Simulation summary

InGaZnO4 quenched into the amorphous state at 270 K ps⁻¹, Ga atom (neighbours O at 1.86, 1.89, 1.89 and 1.92 Å; H at 1.80 Å; nearest metal Zn at 2.97 Å; 1.8 Å from the defect) at interstitial H (charge -1; as H on metal; nearest metals Ga at 1.8 Å, Zn at 1.8 Å, Zn at 2.0 Å, Ga at 2.7 Å and In at 3.5 Å) / LAK on r2SCAN geometries (remark: such values missed their lab check; a learned potential made the glass; usually not the lowest form at this charge) / C_Q (e²qQ/h) of ⁷¹Ga: 7.7 MHz / electric field gradient asymmetry parameter: 0.49